We ran r²SCAN+rVV10 on F-43m BeTe(110) on Pnma LaCrO3(100) and found that its work of interfacial separation is 1.78 J m-2, its shortest interatomic distance across the interface is 1.56 Å and its interface dipole barrier is 1.70 eV.
We ran r²SCAN+rVV10 on P21/c MoO2(010) on Fm-3m SrTe(100) (remark: this method failed a lab check: work of separation) and found that its work of interfacial separation is 0.673 J m-2.
We ran r²SCAN+rVV10 on Fm-3m PbTe(111) on Pnma PbBr2(001) and found that its work of interfacial separation is 0.355 J m-2, its shortest interatomic distance across the interface is 3.19 Å and its interface dipole barrier is 0.266 eV.
We ran r²SCAN+rVV10 on P42/mnm ZnF2(100) on P21/m ZrS3(001) and found that its work of interfacial separation is 0.217 J m-2, its shortest interatomic distance across the interface is 3.07 Å and its interface dipole barrier is 0.298 eV.
We ran r²SCAN+rVV10 on I41/amd TiO2(112) on Fd-3m MgSc2S4(100), lattice match 2 and found that its work of interfacial separation is 1.27 J m-2, its shortest interatomic distance across the interface is 2.00 Å and its interface dipole barrier is -0.783 eV.
When F-43m GaAs(110) on C2/m Al2O3(100), lattice match 2 is calculated with r²SCAN+rVV10, the work of interfacial separation is 0.294 J m-2, the shortest interatomic distance across the interface is 3.11 Å and the interface dipole barrier is -0.352 eV.
When P63/mmc Mg(0001) on R-3m LiPb(11-20), lattice match 3 is calculated with r²SCAN+rVV10, the work of interfacial separation is 1.08 J m-2, the shortest interatomic distance across the interface is 2.88 Å and the work function difference (Mg minus LiPb) is -0.0160 eV.
We ran r²SCAN+rVV10 on Pnma Ir2Si(010) on Fd-3m Si(110) (remark: this method failed a lab check: work of separation) and found that its work of interfacial separation is 4.26 J m-2.